According to DFT-r2SCAN, a dilute V impurity in monoclinic Ti8C2N3 (C2/m) has a solution energy of V on the Ti site of 0.41 eV, a solution energy of V on the Ti site at saturation of 0.43 eV and a volume change per V atom substituting for Ti of -2.8 Å³.